Simulation summary

vdW-DF2 gives AlMe2Cl adsorbed on bare θ-TaN(0001), ending in Ta (molecular adsorbate, areal density 1.12 nm⁻²) (remark: the surface is metastable, as it has a lower form; at best metastable, as a reacted form is lower in r2SCAN+rVV10) a closest bonding distance of adsorbate Cl to surface Ta of 2.57 Å.